DFT results

- Pt5SnBi (001) surface (I4/mmm): RPBE (remark: on (001), nearest to Pt) dissociative adsorption barrier of gas-phase O2 (RPBE) 0.36 eV, ΔE‡(O2* dissociation, RPBE) 0.44 eV, RPBE energy of the O2 dissociation transition state relative to the gas-phase molecule and clean surface 0.36 eV, E_ads(dissociated O2, adjacent fragments, RPBE) -1.31 eV
- Pt3CuAg2 (0001) surface (P-3m1): RPBE (remark: on the Pt side of (0001), next to Pt) dissociative adsorption barrier of gas-phase O2 (RPBE) 1.09 eV, RPBE energy of the O2 dissociation transition state relative to the gas-phase molecule and clean surface 1.09 eV, E_ads(dissociated O2, adjacent fragments, RPBE) -0.64 eV